{"compound": "Sc2Zn2Al", "space_group": "Cmmm", "system": "(021) surface", "method": "r2SCAN meta-GGA", "surface formation energy [J m-2]": 1.4}
{"compound": "triclinic Sm₂(SeO₃)₃", "space_group": "P1̄", "system": "(3 2 2) facet", "method": "r2SCAN meta-GGA", "surface formation energy [J m-2]": 0.5}
{"compound": "monoclinic ordered Hg₀.₅Cd₀.₅O", "space_group": "C2/m", "system": "(1 1 1̄) facet", "method": "r2SCAN+rVV10", "electron affinity (semilocal DFT) [eV]": 4.34, "ionisation energy I at the semilocal level [eV]": 5.38}
{"compound": "hexagonal BaPd₃Sn₂", "space_group": "P6mm", "system": "(303̄1) facet", "method": "r2SCAN meta-GGA", "surface formation energy [J m-2]": 0.8}